Calculated properties

At the transition-state theory on rev-vdW-DF2//r2SCAN+rVV10 level, the reaction RuO4 → RuO3* + O* at a full inhibitor layer of diethyl sulfide (bound by Et2S → C2H5S* + C2H5*; 2.2 per nm²), less one molecule per cell, on clean (100) surface of TiN (10 Pa gas pressure, 1.78 nm² cell) (remark: not checked against measurements; from a constrained structure, not a true saddle; no saddle was found; with estimated vibrations) shows a log10 of the reaction probability per collision (250 °C) of 0.0. At the transition-state theory on rev-vdW-DF2//r2SCAN+rVV10 level, the reaction O-H* + Ni(dmap)2 → O-Ni(dmap)* + Hdmap (Ni(dmap)2 = bis(1-dimethylamino-2-propoxo)nickel) at a full inhibitor layer of (dimethylamino)trimethylsilane (bound by SiMe3(NMe2) + H* → SiC3H9* + C2H7N; 2.8 per nm²), less one molecule per cell, on amorphous SiO₂ with 4.1×10¹⁴ OH/cm² (10 Pa gas pressure, 1.45 nm² cell) (remark: not checked against measurements; its electronic state is in doubt; no saddle was found; one patch of a glass that a learned potential made; the products lie above the transition state; the slab has a lower form; with estimated vibrations) shows a log10 of the reaction probability per collision (250 °C) of -5.8. According to transition-state theory on r2SCAN+rVV10, the reaction C4H9S* + H2 → BuSH + H* at a full inhibitor layer of butanethiol (bound by BuSH → C4H9S* + ½ H2; 5.9 per nm²) on clean Mo(110) (10 Pa gas pressure, 1.54 nm² cell) (remark: this method missed its lab check on layers' densities and losses; a higher saddle may lie on the way; an upper limit) has a log10 of the reaction probability per collision (250 °C) of -14.7. According to transition-state theory on optB88-vdW//r2SCAN+rVV10, the reaction Hf(OtBu)4 → C16H35HfO4* + H* (by C-H scission, on the surface's metal atoms; Hf(OtBu)4 = tetrakis(tert-butoxo)hafnium) on (2×2)-O/Ru(0001) with 1/4 ML of O at hcp sites (10 Pa gas pressure, 1.76 nm² cell) (remark: r2SCAN+rVV10 missed its lab check on sticking probabilities; with estimated vibrations) has a log10 of the reaction probability per collision (250 °C) of 0.0.